DFT results

compound	space group	case	theory	remark	Arrhenius activation energy at 300 °C of the net-transport (not tracer) diffusivity of Mo (along c) [eV]	log10 of the net-transport (not tracer) diffusivity of Mo in cm²/s at 100 °C (along c)	log10 of the net-transport (not tracer) diffusivity of Mo in cm²/s at 300 °C (along c)	log10 of the net-transport (not tracer) diffusivity of Mo in cm²/s at 400 °C (along c)	prefactor of the net-transport (not tracer) diffusivity of Mo (along c) [cm²/s]	activation volume of the net-transport (not tracer) diffusivity of Mo (along c) [atomic volumes]
MoSi2	I4/mmm, #139	Mo-rich by 0.2 at.%	r²SCAN + transition-state theory with r²SCAN vibrations	this method missed its lab check on diffusion in compounds; a lower path may exist; uses lower magnetic states in which it wasn't relaxed; may not be converged with the cell's size	3.23	-47.4	-32.1	-27.9	0.0002	0.28